ωB97M-V/SMD//B3LYP-D4 predicts that the second intermediate in the aqueous cleavage of the Y-O bond of Y(OH)2(H2O)-OSi(OH)3 (a cluster model of a silicate of Y) by HF2⁻ (3 further explicit waters, etchant at 1 mol/L, a path on which the metal first binds the new group; at this point: with the bond whole and a new group other than water on the metal) has an Y(central)–O(leaving) Wiberg index of 0.38, an intrinsic atomic orbital partial charge on the central yttrium atom of 1.43 e and a leaving-oxygen IAO charge of -1.02 e.
ωB97M-V/SMD//B3LYP-D4 predicts that TS3 for Y–O bond cleavage in Y(OH)₂(H₂O)-OY(OH)₂(H₂O) (Y₂O₃ cluster model) by aqueous HF₂⁻ (3 further explicit waters, etchant at 1 mol/L, a path on which the metal first binds the new group; at this point: Y-O breaks) has an Y(central)–O(leaving) Wiberg index of 0.08, an intrinsic atomic orbital partial charge on the central yttrium atom of 1.51 e and a leaving-oxygen IAO charge of -0.88 e.
ωB97M-V/SMD//B3LYP-D4 predicts that the first intermediate in the aqueous cleavage of the Y-O bond of Y(OH)2(H2O)-OSi(OH)3 (a cluster model of a silicate of Y) by HF (3 further explicit waters, etchant at 1 mol/L, a path on which the metal first binds the new group; at this point: with the bond whole and a new group other than water on the metal) has an Y(central)–O(leaving) Wiberg index of 0.52, an intrinsic atomic orbital partial charge on the central yttrium atom of 1.48 e, a leaving-oxygen IAO charge of -1.00 e and a WBI of the newly formed Y–F bond of 0.62.
ωB97M-V/SMD//B3LYP-D4 predicts that the 1st TS of Y-O scission in Y₂O₃ wet etching (etchant HF, water solvent, cluster model YF₂(H₂O)-OY(OH)₂(H₂O)) (3 further explicit waters, etchant at 1 mol/L, a path on which the metal first binds the new group; at this point: Y-F forms) has an Y(central)–O(leaving) Wiberg index of 0.45, an intrinsic atomic orbital partial charge on the central yttrium atom of 1.54 e, a leaving-oxygen IAO charge of -0.84 e and a Wiberg bond order of the Y–F bond being formed of 0.10.
ωB97M-V/SMD//B3LYP-D4 gives the Y(OH)₂(H₂O)-OY(OH)₂(H₂O) cluster model of Y₂O₃ in the second intermediate state of yttrium–oxygen bond scission by HF₂⁻ in water (3 further explicit waters, etchant at 1 mol/L, a path on which the metal first binds the new group; at this point: with the bond whole and a new group other than water on the metal) an Y(central)–O(leaving) Wiberg index of 0.41, an intrinsic atomic orbital partial charge on the central yttrium atom of 1.44 e and a leaving-oxygen IAO charge of -0.87 e.
ωB97M-V/SMD//B3LYP-D4 predicts that the second intermediate in the aqueous cleavage of the Y-O bond of YCl2(H2O)-OY(OH)2(H2O) (a cluster model of Y2O3) by HF (3 further explicit waters, etchant at 1 mol/L, a path on which the metal first binds the new group; at this point: with the bond whole and a new group other than water on the metal) has an Y(central)–O(leaving) Wiberg index of 0.20, an intrinsic atomic orbital partial charge on the central yttrium atom of 1.24 e, a leaving-oxygen IAO charge of -0.67 e and a WBI of the newly formed Y–F bond of 0.50.
ωB97M-V/SMD//B3LYP-D4 gives the third transition state in the aqueous cleavage of the Y-O bond of Y(OH)2(H2O)-OSi(OH)3 (a cluster model of a silicate of Y) by H2O2 (keeping its O-O bond) (3 further explicit waters, etchant at 1 mol/L, a path on which the metal first binds the new group; at this point: 2 H transfers) an Y(central)–O(leaving) Wiberg index of 0.33, an intrinsic atomic orbital partial charge on the central yttrium atom of 1.44 e and a leaving-oxygen IAO charge of -0.92 e.
ωB97M-V/SMD//B3LYP-D4 gives the first transition state in the aqueous cleavage of the Y-O bond of Y(OH)2(H2O)-OY(OH)2(H2O) (a cluster model of Y2O3) by HCl (3 further explicit waters, etchant at 1 mol/L, its parts already together, a path on which the metal first binds the new group; at this point: Y-Cl forms) an Y(central)–O(leaving) Wiberg index of 0.42, an intrinsic atomic orbital partial charge on the central yttrium atom of 1.34 e, a leaving-oxygen IAO charge of -0.85 e and a Wiberg bond order of the Y–Cl bond being formed of 0.19.